Sr-gehlenite (Sr₂Al₂SiO₇) in Cmm2 was studied in the RPA on the volume (on r2SCAN's orbitals), where its RPA equilibrium volume equals 13.57 Å³/atom.
KLi2As in Pmmn was studied in the RPA on the volume (on r2SCAN's orbitals), where its RPA equilibrium volume equals 23.07 Å³/atom.